Simulation summary

| formula | space group | system | functional | remark | ΔEf [eV atom⁻¹] | experiment |
|---|---|---|---|---|---|---|
| InBF4 | Pnma, orthorhombic | - | r²SCAN | - | -2.73 | - |
| Gd0.875Y0.125NbO4 | C2/c, monoclinic | random mixed crystal | r²SCAN | - | -3.42 | - |
| YSc3O6 | Ia-3, cubic | - | r²SCAN | - | -3.83 | - |
| Hf(S0.2405Te0.7595)2 | P-3m1, trigonal | random mixed crystal | r2SCAN+rVV10 | - | -1.16 | - |
| Cr2Ga0.25Ge0.75C | P6_3/mmc, hexagonal | random mixed crystal | r²SCAN | - | -0.06 | - |
| Ba2LaRu0.75Bi0.25O6 | P-1, triclinic | random mixed crystal | r²SCAN | - | -2.64 | - |
| CrTiTe4 | C2/m | - | r2SCAN+rVV10 | - | -0.59 | - |
| Sr4Fe4O11 | Cmmm, orthorhombic | - | r2SCAN+U | - | -2.33 | - |
| Zn0.743Pb0.257Te | F-43m | random alloy | r2SCAN+rVV10 | The cell didn't keep the structure that is given, since its atoms moved up to 1.6 Å from their sites and it was strained by 7%, so its values are those of a distorted form | -0.42 | - |
| Sr6PN | C2/m, monoclinic | - | r2SCAN+rVV10 | - | -0.58 | - |
| Sr3ZnTa2O9 | P-3m1, trigonal | - | r²SCAN | - | -3.10 | - |
| BaRhF6 | R-3m, rhombohedral | - | r²SCAN | - | -2.76 | - |
| Ba2NiZn | Amm2 | - | r2SCAN+rVV10 | - | -0.03 | - |
| Cr0.75Fe2.25C | Pnma, orthorhombic | random mixed crystal | r²SCAN | - | 0.17 | - |
| KV4O8 | C2/m | - | r2SCAN+U | - | -2.49 | - |
| RbIn2PaBr8 | P2/m, monoclinic | - | r2SCAN+rVV10 | - | -1.34 | - |
| K2Pt(OH)6 | P-3, trigonal | - | r2SCAN+rVV10 | - | -1.23 | - |
| FeTaTe3 | P2_1/m, monoclinic | - | r2SCAN+rVV10 | - | -0.31 | - |
| LaRh2B2C | I4/mmm, tetragonal | - | r²SCAN | - | -0.67 | - |
| Y5Nb2O12 | C2/m, monoclinic | - | r²SCAN | - | -3.59 | - |
| FeNb2O6 | Pbcn | - | r2SCAN+U | - | -2.72 | - |
| Ag0.75Cu1.25CdSiS4 | Pmn21 | random alloy | r²SCAN | - | -0.61 | - |
| ordered Sc0.125Ga0.875N | Cm, monoclinic | - | r²SCAN | - | -0.77 | - |
| rock-salt YN | - | - | r²SCAN | - | -1.96 | formation enthalpy = -71.5 kcal/mol (fcc, 298 K) |